{"compound": "rhombohedral HgCd3MgSe5", "space_group": "#160", "method": "DFT (r2SCAN)", "effective mass of electrons [m0]": 0.08}
{"compound": "orthorhombic Cd3Mg2Se2Te3", "space_group": "#44", "method": "r²SCAN+D4", "effective mass of electrons [m0]": 0.15}
{"compound": "tetragonal Zn2CdMg2Te5", "space_group": "#119", "method": "PET-OMAD-S (machine-learned potential)", "formation enthalpy [eV/atom]": -0.56}
{"compound": "tetragonal ruthenium tetraoxide (RuO4)", "space_group": "#121", "system": "at 1.5 GPa", "method": "HSE06+D3", "change in cell volume [%]": -10.86}
{"compound": "tetragonal ordered HgS0.2Se0.8", "space_group": "#139", "method": "DFT (r2SCAN)", "remark": "without LO-TO splitting", "highest optical phonon frequency at Γ [1/cm]": 190}
{"compound": "tetragonal Cu4Zn2Ca", "space_group": "#139", "method": "r²SCAN+D4", "remark": "doubtful: it includes the strain energy of another functional's geometry", "formation enthalpy [eV/atom]": -0.10}
{"compound": "Ti3Pt3PbSi2", "space_group": "Imm2", "method": "DFT-PBEsol", "hole effective mass mh* harmonically averaged over directions [m0]": 0.742, "G_VRH [GPa]": 64.91, "aggregate Young's modulus Y (VRH) [GPa]": 171.7, "Poisson's ratio from the Hill-averaged bulk and shear moduli": 0.322, "polycrystalline longitudinal elastic wave velocity vl [km s⁻¹]": 4.910}
{"compound": "Cu2MgTiS2Se2", "space_group": "Fmm2", "method": "hybrid DFT (HSE06)", "formation enthalpy [eV/atom]": -0.97}
{"compound": "monoclinic W4GaInCu2O16", "space_group": "#5", "method": "MACE-MPA-0 (machine-learned potential)", "volume [A^3/atom]": 11.9}
{"compound": "Si2Ge3C", "space_group": "Imm2", "method": "AM05", "formation enthalpy [eV/atom]": 0.32}
{"compound": "hexagonal ZnZr5", "space_group": "#189", "method": "MACE-MPA-0 (machine-learned potential)", "G_VRH [GPa]": 32.62, "aggregate Young's modulus Y (VRH) [GPa]": 87.60, "single-crystal elastic constant C11 [GPa]": 127.2, "single-crystal elastic constant C12 [GPa]": 79.38, "single-crystal elastic constant C13 [GPa]": 67.10, "single-crystal elastic constant C33 [GPa]": 155.5}
{"compound": "cubic Pb3SnTe4", "space_group": "#221", "method": "WC", "formation enthalpy [eV/atom]": -0.38}